DFT results

r²SCAN-D4/SMD//B3LYP-D4 predicts that the HF-promoted aqueous hydrolysis of the Si-Si bond of Si(SiH3)F2-SiH3 (Si cluster model) (3 extra explicit H2O, [etchant] = 1 M, associative pathway) (remark: this method missed its lab check) has a Gibbs free energy barrier at 25 °C (largest rise from the reactants or any preceding minimum) of 89.5 kJ mol⁻¹ and a log10 of the per-bond transition state theory rate in s⁻¹ at 25 °C in 1 M etchant of -2.9.
ωB97M-V/C-PCM//B3LYP-D4 predicts that Si(OH)F-Si bond cleavage on model Si(100) (edge of a Si10 cage, H caps, etchant: HF2⁻, solvent: water) (3 extra explicit H2O, [etchant] = 1 M, associative pathway) (remark: this method missed its lab check) has a Gibbs free energy barrier at 25 °C (largest rise from the reactants or any preceding minimum) of 26.5 kJ mol⁻¹ and a log10 of the per-bond transition state theory rate in s⁻¹ at 25 °C in 1 M etchant of 8.2.
r²SCAN-D4/SMD//B3LYP-D4 predicts that HF-mediated Ge–F bond scission of [GeF4-F]⁻ by water in aqueous medium (extra explicit waters: 3, etchant: 1 M, mechanism: associative, path: alternative to the lowest found) (remark: this method missed its lab check) has a Gibbs free energy barrier at 25 °C (largest rise from the reactants or any preceding minimum) of 77.4 kJ mol⁻¹.
ωB97M-V/C-PCM//B3LYP-D4 predicts that neutral In–N bond hydrolysis in In(OH)F(H2O)–NHIn(OH)2(H2O) (InN cluster model) in water (hydrolysis in pure water, 3 additional explicit water molecules) (remark: this method missed its lab check; the metal has fewer neighbors than in many solids, so may react far more easily than its film; the metal may hold too few waters; ωB97M-V's barriers on metals are below measured ones; forms with a further bridge, which can be much lower, were left out) has a Gibbs free energy barrier at 25 °C (largest rise from the reactants or any preceding minimum) of 70.8 kJ mol⁻¹ and a log10(k_Eyring/s⁻¹) per bond at 25 °C in pure water of 0.4.
LC-ωPBE-D3(BJ)/SMD//B3LYP-D4 predicts that Hf–N bond cleavage in Hf(OH)3-NH2 (a cluster model of an oxidized hafnium nitride surface) by HF in aqueous solution (with 3 extra explicit water molecules and 1 M etchant, route where the new group first attaches to the metal) (remark: this method missed its lab check; the metal has fewer neighbors than in many solids, so may react far more easily than its film; the metal may hold too few waters; ωB97M-V's barriers on metals are below measured ones) has a Gibbs free energy barrier at 25 °C (largest rise from the reactants or any preceding minimum) of 60.8 kJ mol⁻¹ and a log10 of the per-bond transition state theory rate in s⁻¹ at 25 °C in 1 M etchant of 2.1.
ωB97M-V/SMD//B3LYP-D4 gives the oxidation of the Ge–Si bond in the SiGe cluster model Ge(SiH3)2F-SiH3 by H2O2 in aqueous solution (explicit solvation by 3 extra H2O, etchant conc. 1 M, nonconcerted oxidation, alternate mechanism to the lowest found) (remark: this method missed its lab check; ωB97M-V's barriers for Ge and SiGe are far above those from measured etch rates) a Gibbs free energy barrier at 25 °C (largest rise from the reactants or any preceding minimum) of 108.9 kJ mol⁻¹.
ωB97M-V/SMD//B3LYP-D4 gives the aqueous cleavage of the Si-N bond of Si(NHSiH3)(NH2)2-NHSiH3 (a cluster model of silicon nitride) by H3PO4 (3 further explicit waters, etchant at 1 mol/L, associative path) (remark: this method missed its lab check; probably overstates the barrier, as another protonated group would leave first; ωB97M-V's Si-N barriers are far below those from measured etch rates) an effective activation Gibbs energy at 25 °C (maximum rise above the lowest preceding minimum, reactants and off-path minima included) of 54.1 kJ mol⁻¹ and a log10 of the per-bond transition state theory rate in s⁻¹ at 25 °C in 1 M etchant of 3.3.
PBE0-D3(BJ)/SMD//B3LYP-D4 gives aqueous-phase Ge–H bond breaking by the OH⁻ ion in GeH(GeH3)2-H (a molecular model of germanium) (1 further explicit water, etchant at 1 mol/L, an alternative to the lowest path found, direct path with no adduct) (remark: this method missed its lab check; with so few waters the separated reactants lie too high, so the etchant seems too reactive; ωB97M-V's barriers for Ge and SiGe are far above those from measured etch rates) a Gibbs free energy barrier at 25 °C (largest rise from the reactants or any preceding minimum) of 107.7 kJ mol⁻¹.
LC-ωPBE-D3(BJ)/SMD//B3LYP-D4 predicts that the reaction of HF with SiH(OH)2–GeH3 (model compound for SiGe) that cleaves the Si–Ge linkage in aqueous solution (3 extra explicit H2O, [etchant] = 1 M, associative pathway) (remark: this method missed its lab check; ωB97M-V's barriers for Ge and SiGe are far above those from measured etch rates) has a Gibbs free energy barrier at 25 °C (largest rise from the reactants or any preceding minimum) of 74.0 kJ mol⁻¹ and a log10 of the per-bond transition state theory rate in s⁻¹ at 25 °C in 1 M etchant of -0.2.
DLPNO-CCSD(T)/CBS//B3LYP-D4 plus ωB97M-V/SMD solvation predicts that Si–C scission (cluster: Si(CH3)3-CH3, model for: low-k SiCOH, etchant: aq. F⁻) (explicit solvation by 3 extra waters, 1 molar etchant, direct channel, not via an adduct) (remark: this method missed its lab check; B3LYP-D4 and ωB97M-V disagree, so the saddle may be misplaced) has a Gibbs free energy barrier at 25 °C (largest rise from the reactants or any preceding minimum) of 201.9 kJ mol⁻¹ and a log10 of the per-bond transition state theory rate in s⁻¹ at 25 °C in 1 M etchant of -22.6.
ωB97M-V/SMD//B3LYP-D4 predicts that the HF-assisted Si-Ge hydrolysis step in aqueous etching of SiGe (modeled by the SiH2(GeH3)-GeH3 cluster) (explicit solvation by 3 extra waters, 1 molar etchant, direct channel, not via an adduct) (remark: this method missed its lab check; ωB97M-V's barriers for Ge and SiGe are far above those from measured etch rates) has a Gibbs free energy barrier at 25 °C (largest rise from the reactants or any preceding minimum) of 124.2 kJ mol⁻¹, a log10 of the per-bond transition state theory rate in s⁻¹ at 25 °C in 1 M etchant of -9.0 and a log_10 of the per-bond second-order Eyring rate constant (M⁻¹ s⁻¹) at 25 °C in the dilute limit of -9.0.
r²SCAN-D4/SMD//B3LYP-D4 predicts that the reaction of HCl with GeF3–OGe(OH)3 (model compound for GeO2) that cleaves the Ge–O linkage in aqueous solution (1 M pre-complexed etchant, +3 explicit H2O, associative route) (remark: this method missed its lab check) has a Gibbs free energy barrier at 25 °C (largest rise from the reactants or any preceding minimum) of 22.0 kJ mol⁻¹ and a log10 of the reaction rate per bond in 1/s from the Eyring equation at 25 °C with the preassociated etchant complex at 1 M of 8.9.
ωB97M-V/SMD//B3LYP-D4 gives the aqueous cleavage of the Si-O bond of Si(OH)3-OSiF3 (a cluster model of SiO2) by water (helped by H3PO4) (3 further explicit waters, etchant at 1 mol/L, associative path) (remark: this method missed its lab check) a Gibbs free energy barrier at 25 °C (largest rise from the reactants or any preceding minimum) of 78.6 kJ mol⁻¹, a log10 of the per-bond transition state theory rate in s⁻¹ at 25 °C in 1 M etchant of -1.0 and a log_10 of the per-bond second-order Eyring rate constant (M⁻¹ s⁻¹) at 25 °C in the dilute limit of -1.0.
ωB97M-V/SMD//B3LYP-D4 predicts that the aqueous cleavage of the Si-O bond of Si(OH)2F-OSiH3 (a cluster model of SiO2) by H2SO4 (3 further explicit waters, etchant at 1 mol/L, its parts already together, associative path) (remark: this method missed its lab check) has a Gibbs free energy barrier at 25 °C (largest rise from the reactants or any preceding minimum) of 71.1 kJ mol⁻¹ and a log10 of the reaction rate per bond in 1/s from the Eyring equation at 25 °C with the preassociated etchant complex at 1 M of 0.3.
r²SCAN-D4/SMD//B3LYP-D4 gives aqueous-phase scission of the gallium–phosphorus bond in Ga(OH)2(H2O)-PH2 (a molecular model for GaP) by the OH⁻ ion (4 further explicit waters, etchant at 1 mol/L, an alternative to the lowest path found, hydrolysis) (remark: this method missed its lab check; the metal has fewer neighbors than in many solids, so may react far more easily than its film; the metal may hold too few waters; ωB97M-V's barriers on metals are below measured ones) a Gibbs free energy barrier at 25 °C (largest rise from the reactants or any preceding minimum) of 90.9 kJ mol⁻¹.
ωB97M-V/SMD//B3LYP-D4 gives the reaction of H3PO4 with Si(OSiH3)(OH)2–OH (model compound for SiO2) that cleaves the Si–O linkage in aqueous solution (3 extra explicit H2O, [etchant] = 1 M, associative pathway) (remark: this method missed its lab check) a Gibbs free energy barrier at 25 °C (largest rise from the reactants or any preceding minimum) of 54.3 kJ mol⁻¹, a log10 of the per-bond transition state theory rate in s⁻¹ at 25 °C in 1 M etchant of 3.3 and a log_10 of the per-bond second-order Eyring rate constant (M⁻¹ s⁻¹) at 25 °C in the dilute limit of 3.3.
ωB97M-V/SMD//B3LYP-D4 gives the aqueous cleavage of the Si-N bond of Si(NH2)2(OH)-NHSiH3 (a cluster model of silicon nitride) by NH2OH (by its O) (extra explicit waters: 3, etchant: 1 M, mechanism: associative, path: alternative to the lowest found) (remark: this method missed its lab check; ωB97M-V's Si-N barriers are far below those from measured etch rates) a Gibbs free energy barrier at 25 °C (largest rise from the reactants or any preceding minimum) of 68.1 kJ mol⁻¹.
LC-ωPBE-D3(BJ)/SMD//B3LYP-D4 predicts that the HF-promoted cleavage of the Si–F bond by H2O in aqueous Si(OSiH3)2(OH)–F (a model cluster for fluorinated SiO2) (3 extra explicit H2O, [etchant] = 1 M, associative pathway) (remark: this method missed its lab check) has a Gibbs free energy barrier at 25 °C (largest rise from the reactants or any preceding minimum) of 78.1 kJ mol⁻¹ and a log10 of the per-bond transition state theory rate in s⁻¹ at 25 °C in 1 M etchant of -0.9.
ωB97M-V/C-PCM//B3LYP-D4 gives the Si-C bond-breaking step in wet etching of low-k SiCOH (modeled by the Si(CH3)3-CH3 cluster) by aqueous HF2⁻ (explicit solvation by 3 extra waters, 1 molar etchant, direct channel, not via an adduct) (remark: this method missed its lab check; B3LYP-D4 and ωB97M-V disagree, so the saddle may be misplaced) a Gibbs free energy barrier at 25 °C (largest rise from the reactants or any preceding minimum) of 185.1 kJ mol⁻¹ and a log10 of the per-bond transition state theory rate in s⁻¹ at 25 °C in 1 M etchant of -19.6.
ωB97M-V/C-PCM//B3LYP-D4 gives the aqueous-phase reaction of H2O with Ge(GeH3)(OH)2-GeH3 (Ge cluster model) that breaks the Ge-Ge bond (direct reaction in pure water with no adduct, 3 more waters included explicitly, alternative to the lowest route found) (remark: this method missed its lab check; ωB97M-V's barriers for Ge and SiGe are far above those from measured etch rates) a Gibbs free energy barrier at 25 °C (largest rise from the reactants or any preceding minimum) of 140.0 kJ mol⁻¹.
DLPNO-CCSD(T)/CBS//B3LYP-D4 plus ωB97M-V/SMD solvation predicts that the aqueous cleavage of the Si-H bond of Si(OSiH3)(SiH3)(OH)-H (a cluster model of silicon with oxygen) by HF (3 extra explicit H2O, [etchant] = 1 M, associative pathway) (remark: this method missed its lab check) has a Gibbs free energy barrier at 25 °C (largest rise from the reactants or any preceding minimum) of 79.4 kJ mol⁻¹ and a log10 of the per-bond transition state theory rate in s⁻¹ at 25 °C in 1 M etchant of -1.1.
ωB97M-V/SMD//B3LYP-D4 gives the aqueous cleavage of the Si-F bond of Si(OH)2F-F by water (helped by HF) (3 further explicit waters, etchant at 1 mol/L, an alternative to the lowest path found, associative path) (remark: this method missed its lab check) a Gibbs free energy barrier at 25 °C (largest rise from the reactants or any preceding minimum) of 58.5 kJ mol⁻¹.
PBE0-D3(BJ)/SMD//B3LYP-D4 gives the aqueous oxidation of the Si-C bond of Si(OH)3-CH3 (a cluster model of a low-k organosilicate) by HO2⁻ (stepwise oxidation mechanism, 3 additional explicit waters, etchant concentration 1 mol/L) (remark: this method missed its lab check) a Gibbs free energy barrier at 25 °C (largest rise from the reactants or any preceding minimum) of 114.3 kJ mol⁻¹ and a log10 of the per-bond transition state theory rate in s⁻¹ at 25 °C in 1 M etchant of -7.2.
ωB97M-V/SMD//B3LYP-D4 gives the aqueous oxidation of the In-N bond of InCl2(H2O)-NH2 (a cluster model of InN) by H2O2 (3 further explicit waters, etchant at 1 mol/L, multistep oxidation) (remark: this method missed its lab check; probably too high, as this functional overestimates saddles with a long O-O bond; the metal has fewer neighbors than in many solids, so may react far more easily than its film; the metal may hold too few waters; ωB97M-V's barriers on metals are below measured ones) a Gibbs free energy barrier at 25 °C (largest rise from the reactants or any preceding minimum) of 141.3 kJ mol⁻¹ and a log10 of the per-bond transition state theory rate in s⁻¹ at 25 °C in 1 M etchant of -12.0.
PBE0-D3(BJ)/SMD//B3LYP-D4 predicts that the Si–N bond-breaking step in wet etching of silicon nitride by aqueous H3PO4 (SiH-NH at one corner of a Si4(NH)6 cage cluster, H at the others) (explicit solvation by 3 extra waters, 1 molar etchant, direct channel, not via an adduct) (remark: this method missed its lab check; ωB97M-V's Si-N barriers are far below those from measured etch rates) has a Gibbs free energy barrier at 25 °C (largest rise from the reactants or any preceding minimum) of 14.2 kJ mol⁻¹ and a log10 of the per-bond transition state theory rate in s⁻¹ at 25 °C in 1 M etchant of 10.3.
ωB97M-V/C-PCM//B3LYP-D4 gives the aqueous-phase reaction of H2O with GeH2(OH)-GeH3 (Ge cluster model) that breaks the Ge-Ge bond (microsolvated by 3 additional waters, in pure water, direct adduct-free channel) (remark: this method missed its lab check; ωB97M-V's barriers for Ge and SiGe are far above those from measured etch rates) a Gibbs free energy barrier at 25 °C (largest rise from the reactants or any preceding minimum) of 151.6 kJ mol⁻¹ and a log10(k_Eyring/s⁻¹) per bond at 25 °C in pure water of -13.8.
PBE0-D3(BJ)/SMD//B3LYP-D4 gives the aqueous cleavage of the Si-O bond of SiH(OSiH3)2-OSiH3 (a cluster model of hydrogen silsesquioxane) by acid hydrolysis with H3O⁺ (extra explicit waters: 3, etchant: 1 M, mechanism: associative, path: alternative to the lowest found) (remark: this method missed its lab check; probably too high, as the hydronium must stay beside the bond) a Gibbs free energy barrier at 25 °C (largest rise from the reactants or any preceding minimum) of 92.1 kJ mol⁻¹.
r²SCAN-D4/SMD//B3LYP-D4 predicts that aqueous-phase Si–C scission by HF2⁻ in the Si(OH)3-CH2SiH3 cluster model of SiC or SiCO (2 extra explicit H2O, [etchant] = 1 M, associative pathway) (remark: this method missed its lab check) has a Gibbs free energy barrier at 25 °C (largest rise from the reactants or any preceding minimum) of 139.4 kJ mol⁻¹ and a log10 of the per-bond transition state theory rate in s⁻¹ at 25 °C in 1 M etchant of -11.6.
ωB97M-V/SMD//B3LYP-D4 gives the aqueous cleavage of the Si-H bond of Si(SiH3)(CH3)(OH)-H (a cluster model of silicon with carbon) by water (3 further explicit waters, in pure water, associative path) (remark: this method missed its lab check) a Gibbs free energy barrier at 25 °C (largest rise from the reactants or any preceding minimum) of 120.1 kJ mol⁻¹ and a log10(k_Eyring/s⁻¹) per bond at 25 °C in pure water of -8.2.
ωB97M-V/SMD//B3LYP-D4 predicts that the GeH(GeH3)2-H + HO2⁻ reaction (aqueous Ge–H oxidation, Ge cluster model) (no further explicit waters, etchant at 1 mol/L, one-step oxidation) (remark: this method missed its lab check; B3LYP-D4 and ωB97M-V disagree, so the saddle may be misplaced; probably too high, as this functional overestimates saddles with a long O-O bond; with so few waters the separated reactants lie too high, so the etchant seems too reactive; ωB97M-V's barriers for Ge and SiGe are far above those from measured etch rates) has a Gibbs free energy barrier at 25 °C (largest rise from the reactants or any preceding minimum) of 113.7 kJ mol⁻¹, a log10 of the per-bond transition state theory rate in s⁻¹ at 25 °C in 1 M etchant of -7.1 and a log_10 of the per-bond second-order Eyring rate constant (M⁻¹ s⁻¹) at 25 °C in the dilute limit of -7.1.
ωB97M-V/SMD//B3LYP-D4 predicts that Y–O bond cleavage in the yttrium silicate cluster model Y(OH)2(H2O)–OSi(OH)3 by HF with H3O⁺ in aqueous solution (extra explicit H2O: 3, etchant: 1 mol/L, preassociated, pathway: metal binds incoming ligand first) (remark: this method missed its lab check; the metal has fewer neighbors than in many solids, so may react far more easily than its film; the metal may hold too few waters; ωB97M-V's barriers on metals are below measured ones; forms with a further bridge, which can be much lower, were left out) has a Gibbs free energy barrier at 25 °C (largest rise from the reactants or any preceding minimum) of 51.6 kJ mol⁻¹ and a log10 of the reaction rate per bond in 1/s from the Eyring equation at 25 °C with the preassociated etchant complex at 1 M of 3.8.
ωB97M-V/C-PCM//B3LYP-D4 gives the cleavage of the Si–Si bond in the Si cluster model SiH2(OH)-SiH2SiH3 by aqueous OH⁻ (3 extra explicit H2O, [etchant] = 1 M, associative pathway) (remark: this method missed its lab check) a Gibbs free energy barrier at 25 °C (largest rise from the reactants or any preceding minimum) of 46.3 kJ mol⁻¹ and a log10 of the per-bond transition state theory rate in s⁻¹ at 25 °C in 1 M etchant of 4.7.